{"formula": "rutile titania", "case": "Tc on the Ti site (TcTi), total magnetic moment 0 μB for q = +3 and 1 μB for q = +2", "xc": "hybrid DFT (HSE06)", "remark": "depends on the cell's size; the host also self-traps holes; such barriers missed their lab check, and real ones can be far lower", "classical capture barrier from the configuration-coordinate curves (hole capture at charge +2) [eV]": 0.01, "Marcus capture barrier (hole capture at charge +2) [eV]": 0.01}
{"formula": "InGaZnO4", "sg": "P2/m", "case": "N on O's site next to interstitial H, with its cations ordered, on the O site with 2 Ga + 2 Zn neighbours at a mean 2.03 Å, net spin 1 μB at charge +1 and 0 μB at charge 0, in a metastable form at charge +1", "xc": "hybrid DFT (HSE06)", "remark": "one charge is never the lowest (negative U); the pair isn't bound at some charges; such barriers missed their lab check, and real ones can be far lower", "classical capture barrier from the configuration-coordinate curves (electron capture at charge +1) [eV]": 1.12, "classical capture barrier from the configuration-coordinate curves (hole capture at charge 0) [eV]": 0.07}
{"formula": "α-quartz silicon dioxide", "case": "H–Al complex (H(i)–Al(Si)), total magnetic moment 1 μB for q = -1 and 0 μB for q = -2", "xc": "DFT (r2SCAN)", "remark": "one charge is never the lowest (negative U); the pair isn't bound at some charges; one vibration describes it poorly; such barriers missed their lab check, and real ones can be far lower", "classical capture barrier from the configuration-coordinate curves (electron capture at charge -1) [eV]": 0.30, "Marcus capture barrier (electron capture at charge -1) [eV]": 0.06, "Marcus capture barrier (hole capture at charge -2) [eV]": 0.69}
{"formula": "baddeleyite-type hafnium dioxide", "case": "F–Ba complex (FO–BaHf), O site type: 3 × Hf at mean 2.08 Å, spin polarization 1 μB at q = +2 and 0 μB at q = +1", "xc": "DD-r2SCAN", "remark": "the host also self-traps holes; from an extrapolated curve; such barriers missed their lab check, and real ones can be far lower", "classical capture barrier from the configuration-coordinate curves (hole capture at charge +1) [eV]": 0.01, "Marcus capture barrier (hole capture at charge +1) [eV]": 0.03}
{"formula": "diamond cubic Si", "sg": "Fd-3m", "case": "In on Si's site next to interstitial O, net spin 0 μB at charge +1 and 1 μB at charge 0", "xc": "hybrid DFT (HSE06)", "remark": "such barriers missed their lab check, and real ones can be far lower", "classical capture barrier from the configuration-coordinate curves (hole capture at charge 0) [eV]": 0.03, "Marcus capture barrier (hole capture at charge 0) [eV]": 0.03}
{"formula": "monoclinic gallia", "case": "H–Li complex (H(i)–Li(Ga)), Ga site type: 4 × O at mean 1.84 Å, spin polarization 2 μB at q = +1 and 1 μB at q = 0", "xc": "HISS", "remark": "from an extrapolated curve; such barriers missed their lab check, and real ones can be far lower", "classical capture barrier from the configuration-coordinate curves (electron capture at charge +1) [eV]": 0.75}
{"formula": "bixbyite indium sesquioxide", "sg": "Ia-3", "case": "vacancy–Sn complex (VO–SnIn), In site type: 6 × O at mean 2.19 Å, spin polarization 1 μB at q = +2 and 0 μB at q = +1", "xc": "HISS", "remark": "one charge is never the lowest (negative U); the pair isn't bound at some charges; the host also self-traps holes; such barriers missed their lab check, and real ones can be far lower", "classical capture barrier from the configuration-coordinate curves (hole capture at charge +1) [eV]": 0.61}
{"formula": "hafnium zirconate", "sg": "Pc", "case": "N on the O site (NO), O site, CN = 2 Hf + 2 Zr, ⟨d⟩ = 2.19 Å, M = 0 μB (q = +7) and 1 μB (q = +6), metastable geometry for q = +6", "xc": "HISS", "remark": "it has rearranged away from the named sites; one charge is never the lowest (negative U); an unsure charge correction; a lower structure may be missing; from an extrapolated curve; such barriers missed their lab check, and real ones can be far lower", "classical capture barrier from the configuration-coordinate curves (electron capture at charge +7) [eV]": 0.31}
{"formula": "zircon-type ZrSiO4", "case": "Si monovacancy (VSi), overall spin moment 1 μB when the defect charge is -1, 0 μB when it is -2, metastable arrangement when it is -2", "xc": "DFT (r2SCAN)", "remark": "one charge is never the lowest (negative U); one vibration describes it poorly; such barriers missed their lab check, and real ones can be far lower", "classical capture barrier from the configuration-coordinate curves (electron capture at charge -1) [eV]": 0.26, "Marcus capture barrier (electron capture at charge -1) [eV]": 0.09, "classical capture barrier from the configuration-coordinate curves (hole capture at charge -2) [eV]": 0.35, "Marcus capture barrier (hole capture at charge -2) [eV]": 0.12}
{"formula": "rutile stannic oxide", "sg": "P42/mnm", "case": "Ca on the Sn site (CaSn), total magnetic moment 1 μB for q = -1 and 0 μB for q = -2", "xc": "DD-r2SCAN", "remark": "the carrier changes its orbital on the way; such barriers missed their lab check, and real ones can be far lower", "classical capture barrier from the configuration-coordinate curves (electron capture at charge -1) [eV]": 0.12, "Marcus capture barrier (electron capture at charge -1) [eV]": 0.17, "Marcus capture barrier (hole capture at charge -2) [eV]": 0.07}
{"formula": "m-zirconium oxide", "case": "N on the O site (NO), O site in a shell of 3 Zr, mean radius 2.09 Å, charge states +2 and +1 with net moments of 1 μB and 0 μB respectively, the +1 state being metastable", "xc": "hybrid DFT (HSE06)", "remark": "it has rearranged away from the named sites; one charge is never the lowest (negative U); the host also self-traps holes; from an extrapolated curve; such barriers missed their lab check, and real ones can be far lower", "classical capture barrier from the configuration-coordinate curves (hole capture at charge +1) [eV]": 0.03}
{"formula": "wurtzite gallium(III) nitride", "sg": "P63mc", "case": "F–P complex (F(i)–P(N)), overall spin moment 1 μB when the defect charge is +2, 0 μB when it is +1, metastable arrangement when it is +1", "xc": "hybrid DFT (HSE06)", "remark": "it has rearranged away from the named sites; one charge is never the lowest (negative U); such barriers missed their lab check, and real ones can be far lower", "classical capture barrier from the configuration-coordinate curves (electron capture at charge +2) [eV]": 0.84, "Marcus capture barrier (electron capture at charge +2) [eV]": 0.28, "classical capture barrier from the configuration-coordinate curves (hole capture at charge +1) [eV]": 0.25, "Marcus capture barrier (hole capture at charge +1) [eV]": 0.28}
{"formula": "B4 zinc(II) oxide", "case": "vacancy–In complex (VO–InZn), total magnetic moment 1 μB for q = +2 and 0 μB for q = +1", "xc": "DD-r2SCAN", "remark": "one charge is never the lowest (negative U); the pair isn't bound at some charges; from an extrapolated curve; such barriers missed their lab check, and real ones can be far lower", "classical capture barrier from the configuration-coordinate curves (hole capture at charge +1) [eV]": 0.00}
{"formula": "wurtzite aluminium nitride", "sg": "P63mc", "case": "vacancy–Ca complex (VAl–CaAl), total magnetic moment 2 μB for q = +2 and 1 μB for q = +1", "xc": "HISS", "remark": "the same atoms are lower as another defect; such barriers missed their lab check, and real ones can be far lower", "classical capture barrier from the configuration-coordinate curves (hole capture at charge +1) [eV]": 0.03, "Marcus capture barrier (hole capture at charge +1) [eV]": 0.03}
{"formula": "α-Al2O3", "sg": "R-3c", "case": "Ga on Al's site next to a vacancy of O, net spin 1 μB at charge +1 and 0 μB at charge 0", "xc": "DFT (r2SCAN)", "remark": "one charge is never the lowest (negative U); such barriers missed their lab check, and real ones can be far lower", "classical capture barrier from the configuration-coordinate curves (electron capture at charge +1) [eV]": 2.04, "Marcus capture barrier (electron capture at charge +1) [eV]": 1.27, "classical capture barrier from the configuration-coordinate curves (hole capture at charge 0) [eV]": 0.11, "Marcus capture barrier (hole capture at charge 0) [eV]": 0.07}
{"formula": "rocksalt magnesia", "case": "Co on the Mg site (CoMg), overall spin moment 2 μB when the defect charge is +1, 3 μB when it is 0, metastable arrangement when it is +1", "xc": "hybrid DFT (HSE06)", "remark": "a lower electronic state was found; such barriers missed their lab check, and real ones can be far lower", "classical capture barrier from the configuration-coordinate curves (electron capture at charge +1) [eV]": 1.86, "Marcus capture barrier (electron capture at charge +1) [eV]": 2.33, "Marcus capture barrier (hole capture at charge 0) [eV]": 0.00}